Calculated properties

We ran r2SCAN meta-GGA on a neutral gallium vacancy defect (8-fold site) in FeCo₄Ga₃ (space group No. 123) (32-atom supercell, elemental reference states) and found that its formation energy is 2.26 eV.
We ran MS-PBEl on InAuCuBi (space group No. 156) (remark: doubtful: it includes the strain energy of another functional's geometry) and found that its formation energy is -0.09 eV per atom.
When the (110) surface plane of Y₅RuCu₄ (space group No. 123) (film thickness 9.6 Å) is calculated with r2SCAN meta-GGA, the mean distance to the nearest neighbour is 2.818 Å, the distance between the film's outermost nuclei is 7.553 Å and the shortest distance between two atoms is 2.760 Å.
We ran r2SCAN meta-GGA on zirconium at the aluminum position (6-fold site) in delta-Pd₂Al₃ (x_Zr = 5.56%) and found that its density of states within about 0.4 eV of the Fermi level is 0.272 states/eV per atom.
We ran mBEEF on Ti₄NbVSi₄ (space group No. 83) and found that its volume is 14.8 Å³ per atom.
We ran TM on the (001) surface plane of PtSTe (space group No. 11) (film thickness 13.4 Å) and found that its calculated band gap is 0.00 eV.
When the (100) surface plane of Ca₂CuO₃ (space group No. 71) (film thickness 4.8 Å) is calculated with DFT-LDA (remark: doubtful: it includes the strain energy of another functional's geometry), the surface energy is 1.90 J/m².
We ran r2SCAN meta-GGA on a neutral gold vacancy defect (site 4 of 4) in Au₄Ga₃Sn₃ (space group No. 156) (calculated in a cell of 40 atoms) and found that its mean outward shift of the defect site's first shell of neighbours is -0.145 Å and its largest shift of a host atom is 0.523 Å.
We ran HSE06 hybrid DFT on the (100) surface plane of HfO₂ (space group No. 31) (film thickness 8.5 Å) and found that its surface energy is 1.91 J/m².
We ran r2SCAN meta-GGA on a neutral Si vacancy (site 2 of 4) in SnSi4C (space group Imm2) (30-atom cell, from the pure elements) and found that its formation energy is 0.01 eV.
We ran HSE06 hybrid DFT on ScAuGa (space group No. 189) and found that its density of states within about 0.4 eV of the Fermi level is 0.207 states/eV per atom, its shear modulus (Hill average) is 66.74 GPa, its Young's modulus (Hill average) is 167.4 GPa, its elastic constant C11 is 211.0 GPa, its elastic constant C12 is 67.13 GPa and its elastic constant C13 is 82.27 GPa.
When BaTeSe (space group No. 44) is calculated with HSE06 hybrid DFT, the density of states within about 0.4 eV of the Fermi level is 0.143 states/eV per atom.
We ran r2SCAN+D3(BJ) on Hf2ZrV2Se10 (space group C2/m) and found that its volume is 23.3 Å³ per atom.
We ran HSE06 hybrid DFT on the (11-20) surface of WN2 (space group P6422) (6.8 Å film) and found that its calculated band gap is 0.00 eV.
When lithium at the gold position in CaAuGa₆ (space group No. 123) (substitution level 1/4) is calculated with r2SCAN+SOC (remark: doubtful: it includes the strain energy of another functional's geometry), the substitution energy is 0.74 eV.
We ran PET-OMat-S (machine-learned potential) on Sc₃GeS₂ (space group No. 164) and found that its volume is 18.9 Å³ per atom.